DFT results

| crystal | space group | case | theory | remark | result |
|---|---|---|---|---|---|
| (010) Ca2In surface | Pnma, orthorhombic | 10.6 Å thick | DFT-PBEsol | doubtful | density of states within about 0.2 eV of the Fermi level 0.890 states/eV per atom |
| (11-20) GaAlAsSb surface | R3m, rhombohedral | 6.2 Å thick | DFT (LDA) | - | mean distance to the nearest neighbour 2.479 Å; distance between the film's outermost nuclei 4.840 Å; shortest distance between two atoms 2.407 Å |
| Hf2Ti2VN5 | I4mm, tetragonal | - | DFT-PBEsol | - | lattice constant a 3.056 Å; lattice constant c 21.65 Å |
| Cu2ZnSnS4 | I-42m | neutral Cu-on-Sn antisite, 32-atom cell, from the pure elements | BLYP+D3 | doubtful: it includes the strain energy of another functional's geometry | formation energy 1.22 eV |
| InGaAl2O6 | R3, rhombohedral | - | DFT-PBEsol | - | mean electron effective mass 0.29 electron masses |
| (100) HfTiSi2 surface | Pmn21, orthorhombic | 9.2 Å thick | DFT-PBEsol | - | density of states within about 0.2 eV of the Fermi level 0.477 states/eV per atom |
| (100) MnAs surface | Pnma, orthorhombic | 10.8 Å thick | DFT-PBEsol | - | net magnetic moment 1.23 μB per atom |
| PbGePBr | Pmn21 | sheet, 1 layer | rev-vdW-DF2 | - | formation energy -0.39 eV per atom |
| (001) LaNiSi2 surface | Cmcm, orthorhombic | 6.1 Å thick | DFT-r2SCAN | - | density of states within about 0.2 eV of the Fermi level 0.677 states/eV per atom |
| AlB2-type MgB2 | P6/mmm, hexagonal | Cd incorporated on the Mg sublattice, 1 out of 8 | DFT-PBE | - | substitution energy 2.07 eV |
| ScAlN2 | Cm, monoclinic | - | DFT (LDA) | doubtful: it relaxed to a cell whose proportions differ from the given one's by over 8% | hole mass (harmonic mean over directions) 0.514 m_e; energy of mixing from AlN and ScN in the P63mc structure 119.0 meV/atom |
| Cd3ZnTeS3 | R3m, rhombohedral | - | DFT-PBEsol | - | volume 25.4 Å³ per atom |